Calculated properties

symmetric Σ5 [001] tilt grain boundary on the (310) plane of CsCl-type RuAl containing Mo in place of Al, 3.55 solutes per nm² of boundary by r2SCAN + Landauer transport (remark: this method missed its lab check on pure metals' clean boundaries; the solute hardly binds there; the solute's site lies off the boundary plane; may not be converged) → segregation-induced change in GB specific resistance 0.15 fΩ m², Sharvin-corrected specific resistance 2.55 fΩ m², average reflection probability R 76.9 %, specific Landauer conductance (per unit area) 0.3019 ×10¹⁵ S/m²
Ta-decorated (11-23)[1-100] symmetric tilt grain boundary in hcp Ru, dopant on Ru site, 3.63 dopant atoms/nm² by r2SCAN + Landauer transport (remark: this method missed its lab check on pure metals' clean boundaries; may not be converged) → segregation-induced change in GB specific resistance 0.038 fΩ m², Sharvin-corrected specific resistance 0.687 fΩ m², average reflection probability R 54.5 %, specific Landauer conductance (per unit area) 0.7924 ×10¹⁵ S/m²
Al at the Σ7 (321)[-111] symmetric tilt grain boundary in bcc Mo, substituting for Mo, 1.08 solute atoms per nm² by LAK + Landauer transport (remark: the same calculation in r2SCAN missed its lab check on pure metals' clean boundaries; may not be converged) → segregation-induced change in GB specific resistance 0.115 fΩ m², Sharvin-corrected specific resistance 0.917 fΩ m², average reflection probability R 51.2 %, specific Landauer conductance (per unit area) 0.5587 ×10¹⁵ S/m²
Si at the Σ7 (321)[-111] symmetric tilt grain boundary in fcc Ir, substituting for Ir, 1.21 solute atoms per nm² by LAK + Landauer transport (remark: the same calculation in r2SCAN missed its lab check on pure metals' clean boundaries; may not be converged) → segregation-induced change in GB specific resistance -0.069 fΩ m², Sharvin-corrected specific resistance 0.748 fΩ m², average reflection probability R 59.6 %, specific Landauer conductance (per unit area) 0.7969 ×10¹⁵ S/m²
symmetric Σ5 [001] tilt grain boundary on the (310) plane of CsCl-type NiAl containing Mo in place of Al, 3.86 solutes per nm² of boundary by r2SCAN + Landauer transport (remark: this method missed its lab check on pure metals' clean boundaries; may not be converged) → segregation-induced change in GB specific resistance 0.492 fΩ m², Sharvin-corrected specific resistance 1.07 fΩ m², average reflection probability R 51.6 %, specific Landauer conductance (per unit area) 0.4838 ×10¹⁵ S/m²
N at the Σ3(112)[1-10] symmetric tilt GB in fcc Cu, interstitial solute, N/A = 6.39 nm⁻² by PBEsol + Landauer transport (remark: the same calculation in r2SCAN missed its lab check on pure metals' clean boundaries; the solute changed the boundary's structure; may not be converged) → segregation-induced change in GB specific resistance 0.7 fΩ m², Sharvin-corrected specific resistance 0.804 fΩ m², average reflection probability R 47.6 %, specific Landauer conductance (per unit area) 0.5919 ×10¹⁵ S/m²
P substituting for Al at the Σ11 (113)[1-10] symmetric tilt grain boundary in L12 Al3Sc, 0.9 solute atoms per nm² by r2SCAN + Landauer transport (remark: this method missed its lab check on pure metals' clean boundaries; may not be converged) → segregation-induced change in GB specific resistance -0.070 fΩ m², Sharvin-corrected specific resistance 1.67 fΩ m², average reflection probability R 48.9 %, specific Landauer conductance (per unit area) 0.2926 ×10¹⁵ S/m²
Cl at the asymmetric Σ75 52.2° GB with planes (3 -4 0)/(2 -11 10) in face-centred cubic Rh, energetically lowest configuration sampled, 3.69 solute atoms per square nanometre by PBEsol + Landauer transport (remark: the same calculation in r2SCAN missed its lab check on pure metals' clean boundaries; the solute changed the boundary's structure) → segregation-induced change in GB specific resistance 0.087 fΩ m², Sharvin-corrected specific resistance 0.510 fΩ m², mean electron reflectivity seen from the (3 -4 0) grain 54.4 %, mean electron reflectivity seen from the (2 -11 10) grain 53.9 %, specific Landauer conductance (per unit area) 1.061 ×10¹⁵ S/m²